r2SCAN molecular dynamics gives one impact of a neutral 5 eV H atom on MgO(100) surface without adsorbates (incident along the normal, on a line that passes 1.09 Å from O at the top and 1.11 Å from Mg at the top, slab at 0 K) (remark: one trajectory, not a mean) a H projectile depth at deepest penetration (from the topmost host atom, positive downward) of 1.67 Å, a minimum projectile–Mg distance along the trajectory of 1.34 Å and a minimum projectile–O distance along the trajectory of 0.78 Å.